With DFT (PBEsol), we obtain for Si replacing Bi in BGO (bismuth germanate) (1 in 8) a net spin magnetic moment per cell of 1 Bohr magnetons and a highest spin moment of any atom of 0.163 Bohr magnetons.
Calculations on a neutral Ag vacancy in AgTaCl6 in R-3 (32-atom cell) with MS1 yield a net spin magnetic moment per cell of 0.999 Bohr magnetons and a highest spin moment of any atom of 0.146 Bohr magnetons.
With PBEsol+SOC, we obtain for N substituting for O (site 2 of 3) in Pb3Hf2SnO9 in P3m1 (1 in 18) a net spin magnetic moment per cell of 1.003 Bohr magnetons, a highest spin moment of any atom of 0.478 Bohr magnetons and a largest magnitude of the atomic orbital moment μL of 0.002 Bohr magnetons.
With r2SCAN meta-GGA, we obtain for a neutral As vacancy defect (site 2 of 6) in Ga5In2As6Sb in Imm2, no. 44 (28-atom cell) (remark: doubtful) a net spin magnetic moment per cell of 0.000 Bohr magnetons and a highest spin moment of any atom of 0.000 Bohr magnetons.
With LDA+SOC, we obtain for Mo replacing Sn in L12 SnPd3 (1 in 8) (remark: doubtful: the moment doesn't fit the electron count, so bands are partly filled on this k-mesh) a net spin magnetic moment per cell of 1.355 Bohr magnetons, a highest spin moment of any atom of 0.591 Bohr magnetons and a largest magnitude of the atomic orbital moment μL of 0.021 Bohr magnetons.
With PBEsol+SOC, we obtain for Co replacing Hf in OII-hafnia (25% Co) a net spin magnetic moment per cell of 0.998 Bohr magnetons, a highest spin moment of any atom of 0.796 Bohr magnetons and a largest magnitude of the atomic orbital moment μL of 0.090 Bohr magnetons.
Calculations on As replacing Te in CdPb2SeTe2 in P-3m1, no. 164 (1 in 8) with DD-PBE0 (remark: doubtful) yield a net spin magnetic moment per cell of 0.500 Bohr magnetons and a highest spin moment of any atom of 0.057 Bohr magnetons.
Calculations on Ru replacing Ga in β-gallium selenide (1 in 16) with r2SCAN+D3(BJ)-ATM yield a net spin magnetic moment per cell of 1 Bohr magnetons and a highest spin moment of any atom of 0.652 Bohr magnetons.
With HSE06 hybrid DFT, we obtain for Eu replacing Ga (site 3 of 5) in Ga5N3P2 in R3m, no. 160 (1 in 15) a net spin magnetic moment per cell of 6.07 Bohr magnetons and a highest spin moment of any atom of 6.256 Bohr magnetons.
Calculations on V substituting for Zn in ZnCd3Se4 in P-43m (1 in 4) with vdW-DF-cx yield a net spin magnetic moment per cell of 2.926 Bohr magnetons and a highest spin moment of any atom of 2.537 Bohr magnetons.
Calculations on Ir replacing Cu in 3R-cuprous aluminate (1 in 16) with vdW-DF-C09 (remark: doubtful: the moment doesn't fit the electron count, so bands are partly filled on this k-mesh) yield a net spin magnetic moment per cell of 1.024 Bohr magnetons and a highest spin moment of any atom of 0.722 Bohr magnetons.
With r2SCAN+rVV10, we obtain for Al substituting for Mn (site 2 of 2) in MnBi2S4 in P-1 (1 in 4) (remark: not the ground state; doubtful: the moment doesn't fit the electron count, so bands are partly filled on this k-mesh) a net spin magnetic moment per cell of 14.77 Bohr magnetons and a highest spin moment of any atom of 4.451 Bohr magnetons.